Calculated properties

With r²SCAN, we obtain for Nb8RhSi2Sb4 [I-42m, tetragonal] a niobium 4d occupation number per atom of 4.4, a normalized first moment of the occupied Nb 4d projected density of states about EF of -2.67 eV, a rhodium 4d occupation number per atom of 8.5, a normalized first moment of the occupied Rh 4d projected density of states about EF of -2.65 eV, a silicon 3p occupation number per atom of 2.7 and a normalized first moment of the occupied Si 3p projected density of states about EF of -4.50 eV.
With r²SCAN, we obtain for GdPd2Ge2 [I4/mmm, tetragonal] a gadolinium 5d occupation number per atom of 2.0, a normalized first moment of the occupied Gd 5d projected density of states about EF of -2.52 eV, a gadolinium 4f occupation number per atom of 7.0, a normalized first moment of the occupied Gd 4f projected density of states about EF of -5.69 eV, a palladium 4d occupation number per atom of 9.3 and a normalized first moment of the occupied Pd 4d projected density of states about EF of -3.54 eV.
Calculations on CuScSnS3 [Pnma, orthorhombic] with r²SCAN yield a copper 3d occupation number per atom of 9.7, a centre of gravity of the occupied Cu 3d states with respect to the top of the valence band of -1.90 eV, a scandium 3d occupation number per atom of 1.7, a tin 5s occupation number per atom of 1.8, a centre of gravity of the occupied Sn 5s states with respect to the top of the valence band of -5.39 eV and a tin 5p occupation number per atom of 1.7.
With r²SCAN, we obtain for La5AuGe2 [I4/mcm, tetragonal] a germanium 4s occupation number per atom of 1.4, a normalized first moment of the occupied Ge 4s projected density of states about EF of -8.09 eV, a germanium 4p occupation number per atom of 2.8 and a normalized first moment of the occupied Ge 4p projected density of states about EF of -2.00 eV.